Crystal, Case, Functional, Remark, "E_B(Al 2p3/2) (E_vac = 0, calibrated to one experimental line) [eV]"
amorphous Al2O3 with 7.2 F per nm², surface Al atom (bonded to 2 F and 3 O; 1.5 Å below the surface's top heavy atom), r²SCAN ΔSCF on r²SCAN+rVV10 geometries, "its lab check passed, but had no case like this; one small patch, and a learned potential made the glass; the surface is metastable, as it has a lower form; its calibration, in a metal, may not carry over", 81.08